First-principles data

We ran DFT (r2SCAN) on Si at the (10-11)[1-210] symmetric tilt grain boundary in hcp Ru (one solute atom per 0.66 nm²) (remark: this method missed its lab check) and found that its ΔE_seg for the most stable segregation site, bulk Ru substitutional reference (negative = attractive) is -0.84 eV.